Computed values

| formula | space group | case | functional | remark | result |
|---|---|---|---|---|---|
| Nb3CN2 | Immm, orthorhombic | (0 1 0) facet, slab thickness = 8.8 Å | PBE | - | mean NN distance 2.157 Å; distance between the top and bottom atomic planes of the slab 7.007 Å; smallest interatomic separation 2.101 Å |
| GaIn2AsP2 | Cc, monoclinic | (0 1 0) facet, slab thickness = 6.2 Å | HSEsol | - | E_vac − E_VBM 5.7 eV |
| Cu2Co8TaTi | R3m, rhombohedral | Au-on-Co substitution (site 4 of 4), 12.5% Au doping | r²SCAN | doubtful | electronic DOS in a window of about ±0.4 eV centered on the Fermi energy 0.815 states/eV per atom; spin polarisation near the Fermi level -44.34 %; net spin magnetic moment per cell 9.329 μB; highest spin moment of any atom 1.780 μB |
| HfSiC2 | R3m, rhombohedral | (11-20) facet, slab thickness = 4.9 Å | PBEsol | - | electron affinity χ 3.7 eV |
| PtPdSe2S2 | P-1, triclinic | freestanding sheet, 2-layer | rev-vdW-DF2 | - | computed direct gap Eg,dir 1.198 eV |
| CdCl2-type NiCl2 | R-3m | sheet, 1 layer | LDA+U | - | highest spin moment of any atom 1.659 μB |
| Cu3PTe4 | I-42m, tetragonal | Cd-on-Cu substitution (site 1 of 2), substituted fraction x = 1/12 | r²SCAN | - | electronic DOS in a window of about ±0.4 eV centered on the Fermi energy 0.263 states/eV per atom |
| Ti2Hf3N5 | Immm, orthorhombic | - | PBE | - | formation energy -1.7 eV per atom |
| Si (elemental silicon) | - | neutral interstitial O atom, 32-atom simulation cell, with respect to the elemental phases | MACE-MPA-0 (machine-learned potential) | - | energy of formation -2.4 eV |
| calcite-type nickelous carbonate | - | neutral O vacancy, 30-atom simulation cell | PBE | - | computed largest energy gap near the Fermi level 0.933 eV; computed energy gap between occupied and unoccupied states 0.933 eV |
| BaCoNiAs2 | I-4m2 | (100) surface, 7.9 Å film | LDA | - | electronic DOS in a window of about ±0.2 eV centered on the Fermi energy 0.697 states/eV per atom |
| CuInO2 (copper indium oxide) | R3m, rhombohedral | (11-20) facet, slab thickness = 7.0 Å | PBEsol | - | E_vac − E_VBM 4.7 eV |
| Sn2AuIrZr2 | R3m, rhombohedral | (11-20) facet, slab thickness = 9.0 Å | HSE06 | - | E_vac − E_VBM 4.2 eV |
| Ba2PCl | R-3m, rhombohedral | Se-on-Cl substitution, substituted fraction x = 1/7 | PBE | - | net spin magnetic moment per cell 1 μB; highest spin moment of any atom 0.146 μB |
| SnGeO4 | P-421m, tetragonal | vanadium-on-Sn substitution, 25% V doping | PBEsol | - | net spin magnetic moment per cell 1 μB; highest spin moment of any atom 0.949 μB |
| Al4CuRu | R-3m, rhombohedral | (11-20) facet, slab thickness = 6.1 Å | r²SCAN | - | electronic DOS in a window of about ±0.2 eV centered on the Fermi energy 0.594 states/eV per atom |